| Compound | Symmetry | System | Theory | Result |
|---|---|---|---|---|
| orthorhombic Ni1 Pt1 Si2 | Pmn2₁, no. 31 | - | GGA-PBEsol | length of lattice vector a 3.475 Å; b-axis lattice constant 5.359 Å; lattice constant c 5.776 Å |
| tetragonal ordered W₀.₅Mo₀.₅O₃ | P4/n, no. 85 | nitrogen substitutional on oxygen (next to 1 Mo), 8.33% N substitution | GGA-PBEsol | length of lattice vector a 5.325 Å; lattice constant c 7.937 Å; average nearest-neighbor distance at the doped site 1.749 Å; atomic volume change ΔΩ/Ω_0 4.411 % |
| monoclinic Ge3 Si2 Sn1 | P2, no. 3 | aluminum substitutional on silicon (site 1 of 3), 1 in every 8 substituted | GGA-PBEsol | length of lattice vector a 5.713 Å; b-axis lattice constant 5.729 Å; lattice constant c 9.162 Å; average bond length at the dopant site (4 nearest neighbors) 2.485 Å; atomic volume change ΔΩ/Ω_0 0.895 % |
| tetragonal Mo1 O5 P1 | P4/n, no. 85 | germanium substitutional on phosphorus, 1 in every 4 substituted | GGA-PBEsol | length of lattice vector a 6.270 Å; lattice constant c 4.193 Å; average bond length at the dopant site (4 nearest neighbors) 1.737 Å; atomic volume change ΔΩ/Ω_0 1.593 % |